DFT results

PBEsol run on orthorhombic NaCNS (space group Pnma, No. 62), point defect Cl_S, substitution level 1/8 finished: substitution energy E_sub = 1.3 eV
PBEsol run on Ba6Mg7 (space group R-3m), In substituting for Mg (3-fold site), 1 in 14 finished: substitution energy E_sub = -0.7 eV
PET-OMat-S (machine-learned potential) run on rhombohedral Al6C3N2 (space group R-3m, No. 166), point defect Fe_Al (next to 3 C), substitution level 1/24 finished: substitution energy E_sub = 1.7 eV
PBEsol run on triclinic Hf2Zr2N3 (space group P-1, No. 2), point defect C_N (next to 2 Hf and 4 Zr), substitution level 1/12 finished: substitution energy E_sub = 1.8 eV
r2SCAN+D3(BJ)-ATM run on LiNbO3-type magnesium metatitanate (space group R3c, No. 161), point defect Zn_Mg, substitution level 1/8 finished: substitution energy E_sub = 3.0 eV
MACE-MPA-0 (machine-learned potential) run on monoclinic In5Al3P7Sb (space group Pm, No. 6), point defect As_P (site 7 of 7), substitution level 1/14 finished: substitution energy E_sub = 0.0 eV
HSE06 run on monoclinic Ca3Mg2Al7 (space group C2/m, No. 12), point defect Hg_Al (6-fold site), substitution level 1/21 finished: substitution energy E_sub = -0.1 eV
PET-OMAD-S (machine-learned potential) run on trigonal Zr3SSe4Te (space group P3m1, No. 156), point defect P_S, substitution level 1/4 (remark: doubtful: it includes the strain energy of another functional's geometry) finished: substitution energy E_sub = 1.8 eV
PBEsol run on CaGeTe2 (space group R-3m), P substituting for Te, 1 in 14 finished: substitution energy E_sub = 1.3 eV
PBEsol run on KMnF3 (space group Pnma), Fe substituting for Mn, 1 in 8 (remark: not the ground state) finished: substitution energy E_sub = 1.3 eV
r2SCAN+rVV10 run on CuGeO3, Cr substituting for Cu in a sheet, 1 in 6 (remark: doubtful: it includes the strain energy of another functional's geometry) finished: substitution energy E_sub = -2.4 eV
HSE06 run on monoclinic Hf5SnSb2 (space group C2/c, No. 15), point defect Al_Sn, substitution level 1/4 finished: substitution energy E_sub = -0.7 eV
SCAN+rVV10 run on monoclinic La4SbAs2Te (space group P2/m, No. 10), point defect Se_Te, substitution level 1/4 (remark: doubtful: it includes the strain energy of another functional's geometry) finished: substitution energy E_sub = -0.8 eV
MACE-MPA-0 (machine-learned potential) run on tetragonal MgCd5Te6 (space group P-4m2, No. 115), point defect I_Te (site 1 of 3), substitution level 1/12 finished: substitution energy E_sub = 0.5 eV
HSE06 run on TiMo3C2N2 (space group P3m1), B substituting for C (next to 3 Mo and 3 Ti), 1 in 8 (remark: doubtful: it includes the strain energy of another functional's geometry) finished: substitution energy E_sub = 0.8 eV
PBEsol run on hexagonal ordered Sc1.5Al0.5N (space group P63/mmc, No. 194), point defect C_N, substitution level 1/16 finished: substitution energy E_sub = 3.0 eV
PBEsol run on rhombohedral Co3ZnC (space group R-3m, No. 166), point defect Ga_Zn, substitution level 1/7 finished: substitution energy E_sub = -0.6 eV
PBEsol run on orthorhombic UFe2B6 (space group Immm, No. 71), point defect C_B (3-fold site), substitution level 1/18 finished: substitution energy E_sub = 1.5 eV
LDA run on tetragonal ordered Cd0.5Zn0.5I2 (space group P-4m2, No. 115), point defect Te_I (next to 2 Cd), substitution level 1/16 (remark: doubtful: it includes the strain energy of another functional's geometry) finished: substitution energy E_sub = 2.1 eV
HSE06 run on hexagonal Hf2NiAl3 (space group P63/mmc, No. 194), point defect Mo_Hf, substitution level 1/12 finished: substitution energy E_sub = 0.4 eV
r2SCAN run on HfZr3N2 (space group Amm2), O substituting for N (next to 1 Hf and 5 Zr), 1 in 8 finished: substitution energy E_sub = -1.7 eV
SevenNet-0 (machine-learned potential) run on hexagonal Cs2Mo3As3 (space group P-6m2, No. 187), point defect Ge_As (site 2 of 2), substitution level 1/12 finished: substitution energy E_sub = 0.4 eV
r2SCAN+D3(BJ)-ATM run on cubic perovskite strontium metasilicate, point defect Bi_Si, substitution level 1/8 (remark: doubtful: the cell isn't fully relaxed) finished: substitution energy E_sub = 6.8 eV
SCAN+rVV10 run on trigonal ZrMoSe3Te (space group P3m1, No. 156), point defect As_Se (site 2 of 3), substitution level 1/12 (remark: doubtful: it includes the strain energy of another functional's geometry) finished: substitution energy E_sub = 1.3 eV
LDA run on wolframite-type InVO4 (space group P2/c), Pb substituting for In, 1 in 4 (remark: doubtful: it includes the strain energy of another functional's geometry) finished: substitution energy E_sub = 1.9 eV
HSE06 run on tetragonal Zr2TiNbN4 (space group P4mm, No. 99), point defect Cl_N (next to 4 Nb, 1 Ti and 1 Zr), substitution level 1/16 finished: substitution energy E_sub = 4.5 eV
SevenNet-l3i5 (machine-learned potential) run on rhombohedral Zr2MoFe3 (space group R-3m, No. 166), point defect Hf_Zr, substitution level 1/12 finished: substitution energy E_sub = -0.2 eV
PBEsol run on orthorhombic LaPd4Al (space group Cmmm, No. 65), point defect Ba_La, substitution level 1/6 finished: substitution energy E_sub = 1.2 eV
r2SCAN run on orthorhombic ordered Ge0.75Si0.25 (space group Pmm2, No. 25), point defect In_Ge (next to 4 Ge), substitution level 1/24 finished: substitution energy E_sub = 0.7 eV
MACE-MPA-0+D3(BJ) (machine-learned potential) run on ZrSe2 (space group P63/mmc), Sb substituting for Se (site 2 of 2), 1 in 24 finished: substitution energy E_sub = 1.7 eV
GAM run on trigonal Ag2Cu (space group P3m1, No. 156), point defect Au_Ag (site 6 of 6), substitution level 1/24 (remark: doubtful: it includes the strain energy of another functional's geometry) finished: substitution energy E_sub = -0.2 eV
PET-OMat-S (machine-learned potential) run on tetragonal Sr2ScIr4Ge3 (space group P-4m2, No. 115), point defect Sb_Ge (4-fold site), substitution level 1/12 finished: substitution energy E_sub = -0.1 eV